Q: What does HSE06 on r2SCAN geometries give for a Ga atom (bonded to 4 O; 3.28 Å from the defect) at interstitial H (charge -1; as a hydroxyl; nearest metals Ga at 2.5 Å, Zn at 2.6 Å, Ga at 2.6 Å, In at 2.8 Å and Ga at 3.0 Å) in a-InGaZnO$_{4}$ cooled at a rate of 270 × 10¹² K/s (remark: such values missed their lab check; a learned potential made the glass; metals trap two of the electrons, and in HSE06 such forms are almost never as stable as charge +1; includes a lasting rearrangement of the glass)?
A: The ⁷¹Ga C_Q is 16.6 MHz.

Task: estimate the PBEsol on r2SCAN geometries result for slip by [010] on (001) in Ga2O3 (C2/m) (between atomic planes 0.72 Å apart, axes b < c < a) (remark: not checked against measurements).
Answer: γ$_{usf}$ with in-plane atomic positions held fixed and relaxation along the plane normal 592 mJ/m²

Q: What does DFT (PBEsol) give for w-ZnO:Mn with Mn at 8.33% of cation sites (cell and ions relaxed to zero stress, single Zn$_{44}$Mn$_{4}$O$_{48}$ SQS cell) (remark: not checked against measurements)?
A: The a lattice parameter is 3.237 Å and the cell length c is 5.229 Å.

Q: What does harmonic transition-state theory on optB88-vdW//rev-vdW-DF2 give for the reaction SiH3Cl* → SiH3* + Cl* on Cu(111) (remark: the same calculation in rev-vdW-DF2 missed its lab check on barriers)?
A: The log₁₀ of the forward rate constant k$_{f}$ (s⁻¹) at 200 °C is 9.0, the log₁₀ of the forward rate constant k$_{f}$ (s⁻¹) at 300 °C is 9.6, the log₁₀ of the forward rate constant k$_{f}$ (s⁻¹) at 400 °C is 10.1, the log10 of the reverse rate constant in s⁻¹ at 300 °C, per site at unit coverages is 4.5 and the log₁₀ of the surface reaction probability per collision from the gas phase at 300 °C is -4.1.

Q: What does r2SCAN meta-GGA give for the Al vacancy on Al-terminated CsCl-type RhAl(210) (ideal cut, lowest-energy termination) (remark: this method missed its lab check on pure metals' adatoms)?
A: The migration barrier along [001] is 1.30 eV, the ΔE$_{f}$ + ΔE$_{m}$ for diffusive transport along [001], stoichiometric crystal at 300 °C is 1.77 eV, the migration energy perpendicular to [001] is 2.25 eV and the E$_{f}$ + E$_{m}$, diffusion ⊥ [001], stoichiometric, 300 °C is 2.71 eV.

Task: estimate the r2SCAN meta-GGA result for a free-standing 0.42 nm diameter [100] nanowire of NiSi (Pnma) (6 atoms per repeat, as Ni3Si3) (remark: partly reconstructed from the ideal cut).
Answer: electronic DOS per atom at the Fermi energy (smearing applied, Fermi energy in the bandgap) 0.0325 states/(eV atom)

Task: estimate the PBE0-D3(BJ)/SMD//B3LYP-D4 result for the aqueous H$_{2}$O$_{2}$ + Sn(OH)$_{3}$(OGa(OH)$_{2}$(H$_{2}$O)) reaction that gives Ga(OH)$_{2}$(OOH)(H$_{2}$O) + Sn(OH)$_{4}$ (1 M undissociated species in pure water, implicit solvent only) (remark: checked against only a few measurements).
Answer: Gibbs free energy of reaction at 25 °C 12.7 kJ/mol

Task: estimate the r2SCAN meta-GGA result for an O atom (bonded to 1 In and 3 Zn; 2.84 Å from the defect) at interstitial H (charge +1; as a hydroxyl; nearest metals Zn at 2.3 Å, Zn at 2.4 Å, Zn at 2.4 Å, Zn at 2.5 Å and Zn at 2.9 Å) in a-In-Zn-O (cation ratio In:Zn = 1:5) (remark: not checked against measurements; a learned potential made the glass; includes a lasting rearrangement of the glass; without the cell's charged background, about 0.2 eV higher per unit of positive charge; with the core hole its sign may differ).
Answer: O 1s binding energy shift without final-state effects, relative to the O average in the defect-free film 0.12 eV and O 1s binding energy shift without final-state effects, relative to the same atom in the absence of the defect -0.52 eV

Task: estimate the HSE06 on r2SCAN geometries result for an O atom (bonded to 3 Ga; 3.72 Å from the defect) at interstitial H (charge -1; as a hydroxyl; nearest metals Ga at 2.4 Å, Ga at 2.6 Å, Ga at 2.6 Å, Ga at 2.8 Å and Zn at 2.8 Å) in a-Ga-Zn-O (cation ratio Ga:Zn = 5:1) (remark: such values missed their lab check; a learned potential made the glass; it may ionize in a larger cell; metals trap two of the electrons, and in HSE06 such forms are almost never as stable as charge +1; includes a lasting rearrangement of the glass; the sign means little, as η is near 1).
Answer: ¹⁷O quadrupolar coupling constant C_Q 4.59 MHz

Task: estimate the r2SCAN-D4//ωB97X-D3(BJ) result for the gas-phase dissociative ionization e⁻ + BiS → Bi⁺ + S + 2 e⁻ (remark: not checked against measurements; an atom's spin-orbit lowering may be too small).
Answer: thermodynamic threshold energy at 0 K 10.86 eV

Q: What does CCSD(T)//ωB97X-D3(BJ) give for the gas-phase dissociation TiCpH2 → TiCpH + H (remark: not checked against measurements)?
A: The bond dissociation energy D_0 is 2.53 eV.

Q: What does RPBE//rev-vdW-DF2 give for decomposition of adsorbed HCOOH to adsorbed HCO and adsorbed OH on the Ni(111) surface?
A: The transition-state energy relative to the adsorbed reactant is 1.10 eV and the E$_{TS}$ − E(gas-phase reactant) is 1.05 eV.

Task: estimate the rev-vdW-DF2 result for the reaction PhEt* → cyclo[C(CHCH3)CHCHCHCHCH]* + H* on Mo(110) (PhEt: ethylbenzene) (remark: this method missed its lab check).
Answer: transition-state energy relative to the adsorbed reactant 0.19 eV and E$_{TS}$ − E(gas-phase reactant) -2.45 eV

Q: What does DFT-LDA give for In-doped layered hexagonal Al$_{0.75}$Sc$_{0.25}$N (12.5% of cation sites, layers held flat) (cell and ions relaxed to zero stress, single Al$_{30}$Sc$_{12}$In$_{6}$N$_{48}$ SQS cell) (remark: not checked against measurements)?
A: The energy relative to the wurtzite-type (B4) structure is 116.3 meV per formula unit.

Task: estimate the rev-vdW-DF2 result for the decomposition of adsorbed Ta((CH$_{3}$)$_{3}$CN)(NH$_{3}$) to adsorbed Ta(NH$_{3}$) and (CH$_{3}$)$_{3}$CN on the nitrogen-terminated (10$\bar{1}$1) surface of ε-TaN (remark: this method missed its lab check; the saddle has no imaginary mode on a rigid slab).
Answer: transition-state energy relative to the adsorbed reactant 0.93 eV

Q: What does r2SCAN with half a core hole give for an O atom (of a hydroxyl; neighbours In at 2.18 Å (which has 5 O), In at 2.19 Å (5 O), In at 2.29 Å (7 O); H at 1.001 Å; 1.0 Å from the defect) at interstitial H (charge +1; as a hydroxyl; nearest metals In at 2.5 Å, In at 2.5 Å, In at 2.7 Å, In at 2.8 Å and In at 2.9 Å) in amorphous form of In$_{2}$O$_{3}$ (1 eV broadening, energies calibrated against the measured ZnO peak) (remark: not checked against measurements; a learned potential made the glass)?
A: The maximum cross-section σ$_{max}$ of the 1st of 2 O K-edge absorption peaks is 0.85 Mb and the maximum cross-section σ$_{max}$ of O K-edge absorption peak 2 of 2 is 1.42 Mb.

Task: estimate the DFT-LDA result for Te-doped m-ZrO$_{2}$ (P21/c), 3.12 cat% Te (cell and ions relaxed to zero stress, single Zr$_{31}$TeO$_{64}$ SQS cell) (remark: not checked against measurements).
Answer: calculated electronic band gap (counting any defect levels) 2.9 eV

Q: What does r2SCAN+rVV10 give for the reaction O-[C3H9Si]* + MoCl5 → O-MoCl4* + [C3H9Si]Cl at a full inhibitor layer of (dimethylamino)trimethylsilane (bound by SiMe3(NMe2) + H* → SiC3H9* + C2H7N; 2.5 per nm²) on amorphous HfO$_{2}$ with 6.7 OH per 100 Å² of surface (A = 1.19 nm² per cell) (remark: an unconfirmed saddle; one patch of a glass that a learned potential made; other bonds change too)?
A: The transition-state Bader charge of the reacting O atom is -1.02 e, the transition-state Bader charge of the reacting Si atom is 2.90 e, the transition-state Bader charge of the reacting Mo atom is 2.23 e and the transition-state Bader charge of the reacting Cl atom is -0.64 e.

Task: estimate the ωB97M-V//r2SCAN+rVV10 result for MoCl$_{5}$ on clean monoclinic ZrO$_{2}$($\bar{1}$11) (molecularly adsorbed at 0.75 per nm²) (remark: not checked against measurements; at best metastable, as a reacted form is lower in r2SCAN+rVV10).
Answer: energy of adsorption, negative when adsorption is favorable -3.81 eV

Q: What does DFT (PBEsol) give for Cl substituting for Al in an off-center position in AlCu (C2/m) (Al sublattice 4i, first neighbor Cu, first-neighbor distance 2.43 Å, cell choice β = 125°) (remark: not checked against measurements)?
A: The formation energy relative to the most stable Cl site in the extreme Cu-rich limit, where a native defect has zero formation energy is 0.00 eV, the formation energy relative to the most stable Cl site in the extreme Al-rich limit, where a native defect has zero formation energy is 0.76 eV and the relative formation energy of Cl (most stable site = 0) at chemical potentials midway between the two limits is 0.29 eV.

Q: What does ωB97M-V/SMD//B3LYP-D4 with 12 explicit outer waters give for the aqueous equilibrium [NbOF2(OH)2(H2O)]⁻ ⇌ [NbOF2(OH)3]²⁻ + H⁺ (remark: this method missed its lab check; the method's mean absolute error on like measurements is 1.6 log units)?
A: The −log K$_{a}$ at 25 °C is 7.6 and the Δ$_{r}$G⦵(25 °C) is 43.6 kJ/mol.

Task: estimate the LAK on r2SCAN geometries result for 4H-SiC (P63mc) with Bi on 2.08% of the C sites (1.0×10²¹ cm⁻³) (periodic array of neutral dopants, site beside 4 Si (hexagonal), at the undoped r2SCAN lattice, site symmetry 3m, no spin-orbit coupling) (remark: not checked against measurements).
Answer: calculated energy gap of the pure host crystal 3.008 eV

Q: What does B3LYP-D4/C-PCM give for the second transition state in the aqueous cleavage of the Ge-O bond of Ge(OH)3-OH by HCl (3 further explicit waters, etchant at 1 mol/L, its parts already together, associative path; at this point: H transfer)?
A: The r(Ge–O_leaving) is 1.911 Å and the unsigned wavenumber of the imaginary mode is 559 cm^-1.

Task: estimate the ωB97M-V//r2SCAN+rVV10 result for MeOH adsorbed on Si0.5Ge0.5(100)-(2×1), with one H on each dimer atom (molecularly adsorbed at 0.82 per nm²) (remark: not checked against measurements; one random arrangement of the alloy).
Answer: energy of adsorption, negative when adsorption is favorable -0.35 eV

Task: estimate the LAK on r2SCAN geometries result for an H atom (nearest O at 0.990 and 2.41 Å; its O has Ga at 1.96 Å (which has 5 O), In at 2.18 Å (6 O), Zn at 2.29 Å (5 O)) at an O vacancy holding two H (charge +1; as one H on metal and a hydroxyl; the missing O was bonded to 2 Ga and 2 Zn; nearest metals Zn at 1.7 Å, Ga at 1.9 Å, Ga at 2.3 Å, Zn at 2.5 Å and Ga at 3.4 Å) in a-InGaZnO (In:Ga:Zn = 1:3:2) (remark: not checked against measurements; a learned potential made the glass; it may ionize in a larger cell; this form is never the stable one in HSE06).
Answer: A$_{iso}$(¹H) -22.7 MHz, principal hyperfine parameter A$_{ii}$ of ¹H (smallest in magnitude) 26.2 MHz, intermediate-magnitude principal value of the ¹H hyperfine tensor -44.4 MHz and ¹H hyperfine interaction along the principal axis of strongest coupling -50.0 MHz

Task: estimate the optB88-vdW//r2SCAN+rVV10 result for the reaction O-H* + HfCp2Cl2 → O-Hf(C5H5)2Cl* + HCl (HfCp2Cl2 = dichlorobis(cyclopentadienyl)hafnium) at a full inhibitor layer of acetic acid (bound by AcOH + OH* → C2H3O2* + H2O; 3.4 per nm²) on amorphous SiO2 with 4.1 OH per nm² (1.45 nm² cell) (remark: not checked against measurements; a spectator ligand has slipped on or left its metal; an unconfirmed saddle; one patch of a glass that a learned potential made; the slab has a lower form).
Answer: transition-state level, with the zero of energy at the separated reactants 1.53 eV, surface reaction barrier starting from the adsorbed state 2.69 eV and shift of the transition-state energy by the inhibitor, inhibited less uninhibited surface, each at its best site 2.06 eV

Q: What does transition-state theory on HSE06-D3(BJ)//r2SCAN+rVV10 give for the reaction O-[C4H11Si]* + MoCl5 → O-MoCl4* + [C4H11Si]Cl at a full inhibitor layer of butylsilane (bound by SiH3(nBu) + H* → SiC4H11* + H2; 2.7 per nm²) on amorphous Al2O3 with 7.2 OH per nm² (1.11 nm² cell, gas at 10 Pa) (remark: not checked against measurements; an unconfirmed saddle; one patch of a glass that a learned potential made; the slab has a lower form; with estimated vibrations)?
A: The Arrhenius activation energy at 400 °C, relative to the adsorbed state is 0.64 eV, the log10 of the surface reaction rate constant relative to the adsorbed state, k in s⁻¹, T = 400 °C is 8.4, the log10 of the reverse rate constant in s⁻¹ at 400 °C is 8.2 and the log10 γ (γ = reaction probability per collision) at 400 °C is -1.4.

Q: What does HSE06 on r2SCAN geometries give for a Zn atom (bonded to 4 O; to 5 O without the defect; 3.34 Å from the defect) at an O vacancy holding two H (charge 0; as two H on metals; the missing O was bonded to 2 In, 1 Ga and 1 Zn; nearest metals In at 2.1 Å, In at 2.1 Å, Ga at 2.3 Å, Zn at 2.8 Å and Ga at 3.3 Å) in a-InGaZnO (In:Ga:Zn = 3:1:2) (remark: such values missed their lab check; a learned potential made the glass; includes a lasting rearrangement of the glass)?
A: The ⁶⁷Zn NMR quadrupolar coupling parameter C_Q is -27.2 MHz.

Q: What does r2SCAN-D4//ωB97X-D3(BJ) give for gaseous CrBr4 (name: chromium tetrabromide) (remark: not checked against measurements; a ground state's spin is unsure)?
A: The adiabatic ionisation potential (AIP) is 9.30 eV.

Task: estimate the r2SCAN meta-GGA result for migration of the aluminum vacancy along the Σ3 (112)/[1$\bar{1}$0] symmetrical tilt boundary in NiAl with the CsCl structure (remark: not checked against measurements).
Answer: migration barrier along [1$\bar{1}$0] 1.65 eV, migration barrier along [11$\bar{1}$] 2.03 eV, excess migration barrier over bulk for the easiest direction -0.34 eV and migration barrier in the easiest direction minus the bulk's, plus the segregation energy -0.73 eV

Q: What does B2GP-PLYP-D3(BJ)//ωB97X-D3(BJ) give for the gas-phase dissociative electron attachment e⁻ + ZnMe(OiPr) → Zn(OiPr) + CH3⁻ (remark: not checked against measurements)?
A: The thermodynamic threshold energy at 0 K is 3.19 eV.

Task: estimate the RPBE on rescaled r2SCAN geometries result for mode I cleavage on (11$\bar{2}$0) in tungsten carbide (WC) (P$\bar{6}$m2) (WC-type, cleaved between atomic planes spaced 1.46 Å apart, both surfaces W/C-terminated) (remark: not checked against measurements).
Answer: Griffith work of fracture after relaxation in a 1×1 in-plane cell (both fracture surfaces together) 7.02 J/m^2, unrelaxed cleavage energy (total for both faces) 8.05 J/m^2 and peak cohesive stress in unrelaxed cleavage, approximated by the stress at r2SCAN's peak-stress opening 64.2 GPa